DFT results

formula  case  functional  remark  Mo 3d5/2 core-level binding energy relative to E_F (calibrated against one experimental peak) [eV]  E_B(Mo 3d5/2) − E_B(substrate Mo 3d5/2) [eV]  initial-state contribution to the Mo 3d5/2 core-level shift relative to the substrate peak [eV]  ΔBE_final(Mo 3d5/2) vs. substrate peak [eV]
bare Mo(110)  surface Mo atom (bonded to 10 Mo, and to Cl of the adsorbate; level with the adsorbate-free surface's top heavy atom; one of 3 alike) beside the adsorbed product of the step SiH2Cl2 → SiH2Cl* + Cl*, coverage 0.89 per nm²  r2SCAN ΔSCF on r2SCAN+rVV10 geometries  its lab check passed, but had no case like this; the product may have lower forms  227.76  -0.13  0.02  -0.15